Calculations on C2H6(ads) on Al3Ti(110) with Al termination with RPBE//rev-vdW-DF2 (remark: the same calculation in rev-vdW-DF2 missed its lab check) yield a ΔE_ads (negative for stable adsorption) of 0.08 eV and a formation energy w.r.t. CH4(g) + H2(g) of 0.91 eV.
Calculations on gaseous Ga(NHMe) (name: (methylamido)gallium) with ωB97X-D3(BJ) yield a d(Ga–N) of 1.867 Å.